Simulation summary

Calculations on an O atom (neighbours Ga at 1.86 Å (which has 4 O), Zn at 1.99 Å (4 O), Zn at 2.00 Å (5 O), In at 2.42 Å (6 O); 2.08 Å from the defect) at an O vacancy (charge +2; the missing O was bonded to 2 In and 2 Zn; nearest metals Zn at 2.3 Å, In at 2.4 Å, Zn at 2.5 Å, In at 2.6 Å and Zn at 3.0 Å) in amorphous In-Ga-Zn oxide (In:Ga:Zn = 5:1:6) (1 eV broadening, energy scale calibrated to ZnO's measured peak) with LAK with a full core hole on r2SCAN geometries (remark: not checked against measurements; a learned potential made the glass) yield an absolute height of the 1st of 4 peaks in the oxygen K-edge absorption spectrum of 1.08 Mb, an oxygen K-edge photoabsorption cross section at peak 2 of 4 of 0.69 Mb, a maximum cross-section of the 3rd of 4 peaks in the O K-edge absorption spectrum of 0.51 Mb and an O K-edge NEXAFS peak height (absolute cross section, 4th of 4 peaks) of 0.49 Mb.
Calculations on MgNiGe in Pnma (r2SCAN structure, axes b < a < c) with LAK yield an areal ballistic conductance for transport normal to the (111) plane of 0.579 ×10¹⁵ S/m².
Calculations on a surface O atom (bonded to 2 Al, and to Al of the adsorbate; accepting an H bond from O; 1.3 Å below the adsorbate-free surface's top heavy atom) beside reacted Al(NMe2)3 (turned into C6H19AlN3 (with H from the slab, on Al and O)) on amorphous Al2O3 with 7.2 OH per nm² (coverage 0.90 per nm²) with r2SCAN on r2SCAN+rVV10 geometries (remark: one small patch, and a learned potential made the glass; the surface is metastable, as it has a lower form; other products may be lower) yield a ground-state partial charge on O from Bader analysis of -1.64 e and a net Bader charge of the core-ionized oxygen atom, core-hole charge included of -0.94 e.
Calculations on an isolated pair of neutral Li and Ag atoms (lowest electronic state found, relative to the separate atoms) with scalar-relativistic MP2 (remark: not checked against measurements) yield an interatomic potential energy U(r) at r = 0.8 Å of 68.77 eV, an interatomic potential energy U(r) at r = 0.9 Å of 42.95 eV, an interatomic potential energy U(r) at r = 1 Å of 26.82 eV, an interatomic potential energy U(r) at r = 1.1 Å of 16.76 eV, an interatomic potential energy U(r) at r = 1.2 Å of 10.46 eV and an interatomic potential energy U(r) at r = 1.3 Å of 6.421 eV.
With LAK on r2SCAN geometries, we obtain for an In atom (bonded to 6 O; 3.29 Å from the defect) at interstitial H (charge -1; as H on metal; nearest metals Ga at 1.7 Å, Zn at 1.7 Å, Ga at 3.0 Å, In at 3.3 Å and Ga at 3.4 Å) in a-InGaZnO4 (remark: such values missed their lab check, which had only other elements; a learned potential made the glass; the structure isn't a minimum in HSE06; usually not the lowest form at this charge) a ¹¹⁵In NMR quadrupolar coupling parameter C_Q of 124 MHz.
Calculations on a Zn atom (with a share of the trapped electrons; neighbours O at 1.98, 2.06 and 2.10 Å; nearest metal Zn at 2.62 Å; 4.12 Å from the defect) at interstitial H (charge -1; as a hydroxyl; nearest metals Zn at 2.0 Å, In at 2.4 Å, In at 2.7 Å, In at 2.7 Å and In at 3.0 Å) in amorphous In-Zn oxide (In:Zn = 1:1) with DFT (r2SCAN) (remark: not checked against measurements; a learned potential made the glass; metals trap two of the electrons, and in HSE06 such forms are almost never as stable as charge +1; without the cell's charged background, about 0.2 eV higher per unit of positive charge; with the core hole its sign may differ) yield an initial-state ΔBE(Zn 1s) vs. the Zn mean in the defect-free film of 0.95 eV and an initial-state Zn 1s core-level binding energy shift relative to the same atom in the defect-free structure of 0.74 eV.
Calculations on an O atom (bonded to 3 In and 1 Zn; 2.26 Å from the defect) at interstitial H (charge -1; as a hydroxyl; nearest metals Zn at 2.3 Å, In at 2.4 Å, In at 2.7 Å, In at 2.8 Å and In at 3.0 Å) in amorphous InGaZnO_x (In/Ga/Zn molar ratio 3/1/2) with DFT (r2SCAN) (remark: such values missed their lab check; a learned potential made the glass; metals trap two of the electrons, and in HSE06 such forms are almost never as stable as charge +1; includes a lasting rearrangement of the glass) yield a ¹⁷O C_Q of 1.13 MHz and a η_Q of 0.84.
With RPBE + transition-state theory with a kT/h prefactor, we obtain for a C dangling bond (three Si back bonds) near the interface of SiO2 with the polar faces of 4H-SiC (0.8 Å into the 4H-SiC from interface 2, the C face, (000-1), of 4H-SiC against SiO2, total charge 0, reaction: C-H → bare C + H on a nearby anion) (remark: one path at one site in one model; the same calculation in HSE06 missed its lab check) a log10 of the ZPE-corrected forward rate constant in s⁻¹ at 125 °C of -17.7 and a log10 of the ZPE-corrected forward rate constant in s⁻¹ at 400 °C of -5.0.
With DFT (r2SCAN), we obtain for the F-O pair (F off-centre on a vacant Mo site and interstitial O) in Mo in Im-3m (108-site supercell, 2.23 Å apart, sharing no host neighbours, F beside 3 Mo, O beside 5 Mo) a change in relaxation volume upon pair formation of -3.6 Å³, a maximum host-atom displacement of 0.23 Å, a q_Bader(F) of -0.77 e, a closest F-Mo contact of 2.10 Å, an off-center displacement of F of 1.25 Å and a q_Bader(O) of -1.17 e.
With r2SCAN on r2SCAN+rVV10 geometries, we obtain for a vacuum-separated HfO2 (111) slab containing 8 cation planes and constructed from the non-centrosymmetric orthorhombic structure (space group Pca2_1) (polar axis c, with 1 × (OH⁻ added on the positive face and H⁺ added on the negative face) per 45 Å² cell) (remark: not checked against measurements; sensitive to the arrangement of H) a ΔE_vac (P+ surface minus P− surface) of 0.70 eV.
Calculations on pseudomorphic Re/Ag(110) with r2SCAN+rVV10 (remark: this method missed its lab check on wetting) yield an energy per atom to add ML 1, referenced to strain-free bulk metal (negative if wetting) of 3.87 eV, a ΔE_f (ML 2) per atom vs. unstrained bulk metal of -0.83 eV, a ΔE_f (ML 3) per atom vs. unstrained bulk metal of 0.02 eV, a change in surface energy on adding the first monolayer, relative to the bulk metal of 5.27 J/m^2, an energy released per atom on forming the first monolayer from free gas-phase atoms (positive if exothermic) of 4.09 eV and an energy change per atom on swapping the first monolayer with the substrate's outermost layer of -0.83 eV.
Calculations on HCl + Te(GeH3)(GeH2OH) → TeH(GeH3) + GeH2Cl(OH) (in water) (undissociated molecules at 1 mol/L in pure water, no explicit solvent) with r2SCAN-D4/SMD//B3LYP-D4 (remark: checked against only a few measurements) yield a ΔG of reaction (25 °C) of -20.3 kJ mol⁻¹.
Calculations on an isolated neutral Ti–Xe atom pair (lowest electronic state found, relative to the separate atoms) with scalar-relativistic PBE0 (remark: not checked against measurements) yield an interatomic potential energy U(r) at r = 0.25 Å of 11873.1 eV, an interatomic potential energy U(r) at r = 0.3 Å of 7640.1 eV, an interatomic potential energy U(r) at r = 0.35 Å of 5164.9 eV, an interatomic potential energy U(r) at r = 0.4 Å of 3639.2 eV, an interatomic potential energy U(r) at r = 0.45 Å of 2653.0 eV and an interatomic potential energy U(r) at r = 0.5 Å of 1960.2 eV.
With RPBE//rev-vdW-DF2, we obtain for Co–Cl bond cleavage in adsorbed CoCl on Co(0001), leaving Co* and Cl* (remark: this method puts whole depositions too far uphill) a reaction energy with each species adsorbed separately of 0.21 eV.
With DD-PBE0, we obtain for H_O (one H on an O site) in amorphous In-Ga-Zn oxide with In:Ga:Zn = 10:1:1 (remark: a learned potential made the glass; not checked against measurements; leaves out levels buried in the valence band; some of its traps are shallow in r2SCAN, and may ionise in a larger cell) a standard deviation across sites of the occupied Kohn–Sham defect state energy, in the -1 charge state of 0.31 eV.
With r2SCAN + transition-state theory with a kT/h prefactor, we obtain for an N vacancy near the SiO2/Al0.25Ga0.75N interface, polar faces of Al0.25Ga0.75N (1.3 Å into the Al0.25Ga0.75N from interface 1, the metal face, (0001), of Al0.25Ga0.75N against SiO2, total charge +1, reaction: the N vacancy + H2 → 2 H on its cations) (remark: one path at one site in one model; not checked against measurements) a log10 of the ZPE-corrected forward rate constant in s⁻¹ at 125 °C of -1.8, a log10 of the ZPE-corrected forward rate constant in s⁻¹ at 400 °C of 4.4, a log10(k_reverse [s⁻¹]) at 125 °C, incl. ZPE of -7.6 and a log10(k_reverse [s⁻¹]) at 400 °C, incl. ZPE of 1.0.
Calculations on a Ga atom (neighbours O at 1.84, 1.85, 1.89 and 1.91 Å; nearest metal Ga at 3.11 Å; 3.72 Å from the defect) at an O vacancy holding one H (charge 0; as H on metal; the missing O was bonded to 3 Ga; nearest metals Ga at 1.8 Å, Ga at 2.2 Å, Ga at 2.2 Å, Ga at 3.0 Å and Ga at 3.2 Å) in a-Ga2O3 with DFT (r2SCAN) (remark: a learned potential made the glass; this form is never the stable one in HSE06) yield a spin-up minus spin-down s-electron count in the atomic PAW sphere of 0.003 electrons, an atomic p spin population (PAW sphere) of 0.000 electrons and a net spin of d character in the atom's projector augmented-wave sphere of 0.001 electrons.
Calculations on a Ga atom (bonded to 4 O; 3.08 Å from the defect) at an O vacancy (charge +2; the missing O was bonded to 1 Ga and 3 Zn; nearest metals Zn at 2.0 Å, Zn at 2.5 Å, Zn at 2.7 Å, Ga at 2.8 Å and Ga at 3.1 Å) in amorphous InGaZnO_x (In/Ga/Zn molar ratio 1/3/6) with HSE06 on r2SCAN geometries (remark: such values missed their lab check; a learned potential made the glass; includes a lasting rearrangement of the glass) yield a ⁷¹Ga quadrupolar coupling constant C_Q of 26.3 MHz.
With r2SCAN+rVV10//rev-vdW-DF2, we obtain for the CH2C adsorbate on W(110) (remark: the same calculation in rev-vdW-DF2 missed its lab check) an E_form using CH4 gas and H2 gas as references of 1.11 eV.
With B3LYP-D4/C-PCM with 12 explicit outer waters, we obtain for the aqueous [Pb(NH2OH)(H2O)5]²⁺ ion (pentagonal pyramidal, singlet, ligand bound by 1 O on N, protonated at amine N; ligand, in any protonation state: hydroxylamine) a mean bond length from Pb to the ligand's O on N of 2.404 Å, an average Pb–O_w bond distance of 2.705 Å, a total number of HBs donated to the outer solvating waters of 12 and a n_HB accepted from outer-shell waters of 5.
With DFT (r2SCAN), we obtain for a Zn atom (bonded to 4 O; 3.99 Å from the defect) at an O vacancy holding one H (charge +1; as H on metal; the missing O was bonded to 3 In and 1 Zn; nearest metals In at 2.0 Å, In at 2.4 Å, In at 2.5 Å, Zn at 2.9 Å and In at 3.4 Å) in amorphous In-Ga-Zn oxide (In:Ga:Zn = 5:1:3) (remark: not checked against measurements; a learned potential made the glass; the structure isn't a minimum in HSE06; without the cell's charged background, about 0.2 eV higher per unit of positive charge; with the core hole its sign may differ) an initial-state ΔBE(Zn 1s) vs. the Zn mean in the defect-free film of 0.00 eV and an initial-state Zn 1s core-level binding energy shift relative to the same atom in the defect-free structure of -0.09 eV.
Calculations on an extra Mo atom in amorphous silicon oxycarbide with 9% C and no H (charge +1, mean over cells) with DFT (r2SCAN) (remark: the glass is a bond-switching model) yield a Bader charge on the molybdenum (Mo) atom before migration of 1.38 e, a total magnetic moment in the initial state of migration of 3 μB, a d_min(Mo–X), X = any atom, migration initial state of 1.96 Å and a strain energy of the glass in the initial state of migration of 4.40 eV.
With PBE0-D3(BJ) on r2SCAN+rVV10 geometries, we obtain for the reaction Si-O + HBr → Si-Br + H-O of one molecule with one Si-O bond in amorphous organosilicate dielectric (SiCOH) containing one -CH3 group per silicon atom (simulated as Si22C22O33H66) (lowest found in a search over such bonds) (remark: the same calculation in r2SCAN+rVV10 missed its lab check on reaction energies; the glass is a bond-switching model) a ΔE_r with respect to the isolated gas molecule and the empty glass host (exothermic if < 0) of -0.32 eV.
With HSE06-D3(BJ)//r2SCAN+rVV10, we obtain for the reaction SbCl3(g) → SbCl2* + Cl* (dissociative adsorption; the two halves go to the two atoms of one dimer) at whichever two nearby dimer atoms give the lowest path (bare Si and bare Si) on adsorbate-free Si(001)-(2×1) (2.36 nm² cell) (remark: not checked against measurements) a binding energy before reaction (negative if bound) of -0.98 eV and a reaction energy ΔE, separated reactants → product of -3.40 eV.
Calculations on the reaction GaH(OH2)(g) + e⁻ → Ga(OH2)(g) + H⁻(g) with ωB97M-V//ωB97X-D3(BJ) (remark: not checked against measurements) yield a 0 K thermochemical limit for the reaction of 2.11 eV.
With DFT (r2SCAN), we obtain for MoSi2 in I4/mmm (C11b structure, in compression along [001], other stresses relaxed) (remark: not checked against measurements; approximate; only a few wavevectors were tested) a soft-phonon-limited theoretical strength (true stress) of 136.1 GPa and a nominal compressive strain at the onset of instability of 16.6 %.
Calculations on hexagonal WC in P-6m2 with RPBE//rev-vdW-DF2 (remark: not checked against measurements) yield a formation enthalpy at 298 K including harmonic vibrational contributions of -0.145 eV per atom.
With transition-state theory on optB88-vdW//r2SCAN+rVV10, we obtain for (2,4-dimethylpentadienyl)(ethylcyclopentadienyl)ruthenium adsorbed on a full inhibitor layer of trimethoxy(propyl)silane (bound by Si(nPr)(OMe)3 → SiC5H13O2* + CH3O*; 1.7 per nm²), less one molecule per cell, on clean TiN(100) (1.78 nm² cell, gas at 10 Pa) (remark: not checked against measurements; its electronic state is in doubt; with estimated vibrations) a log10 of the equilibrium fractional coverage by the intact molecule at 250 °C, ignoring reactions of -4.4.
With DFT (r2SCAN), we obtain for Y on Ga's site at the extrinsic stacking fault on (0001) in GaN in P63mc (charge 0) a net atomic charge of Y from Bader analysis, site nearest the fault plane of 1.98 e, a nearest-neighbor distance of Y on the site nearest the fault plane of 2.176 Å, a QTAIM charge of Y at a site remote from the fault of 2.00 e, a shortest interatomic distance to Y at a site far from the fault of 2.178 Å and a defect relaxation volume away from the fault, in the bulk-like region of 11.5 Å³.
With r2SCAN-D4/SMD//B3LYP-D4 with 12 explicit outer waters, we obtain for the formation of [In(H2NSO3)(H2O)5]²⁺ from [In(H2O)6]³⁺ and H2NSO3⁻ in aqueous solution with release of H2O (ligand, in any protonation state: sulfamate) (remark: the same calculation in ωB97M-V/SMD missed its lab check; the method's mean absolute error on like measurements is 1.9 log units) a log10 K_assoc at T = 25 °C of -0.5.
With DFT (PBEsol), we obtain for layered hexagonal (held flat) GaN with B on 4.17% of the cation sites (clamped to the wurtzite phase's (0001) plane at +1% biaxial strain, one quasi-random Ga46B2N48 cell) (remark: not checked against measurements) a cell length a of 3.187 Å and a lattice constant c of 5.060 Å.
With r2SCAN+rVV10//rev-vdW-DF2, we obtain for SiFI2(ads) → SiFI(ads) + I(ads) on Si-terminated IrSi(011) (axes b < a < c) (remark: not checked against measurements) a reaction energy with each species adsorbed separately of -0.76 eV.